First-principles data

GGA-PBEsol predicts that the TaAlSi(0001) surface (P3₂12) (d_slab = 11.2 Å) has a near-Fermi-level density of states (DOS, window half-width ≈ 0.2 eV) of 0.510 states/eV per atom. r2SCAN meta-GGA predicts that a Cu_Mn center in BaMnFeAs₂ (I4̄m2) (1 out of 5) has an a-axis length of 4.105 Å, a unit-cell edge length c of 13.23 Å, an average bond length at the dopant site (4 nearest neighbors) of 2.468 Å and a volume change per atom of 0.078 %.